Task: estimate the rev-vdW-DF2 result for SiHOC(CH3)(CHC(CH3)(O)) adsorbed on the Ir(111) surface.
Answer: minimum adsorbate–surface O–Ir distance 2.13 Å, minimum adsorbate–surface C–Ir distance 2.16 Å, minimum adsorbate–surface Si–Ir distance 2.35 Å, longest carbon-carbon bond length in the adsorbate 1.55 Å, longest C–O bond in the adsorbed species 1.42 Å and r(O–Si) within the adsorbate 1.67 Å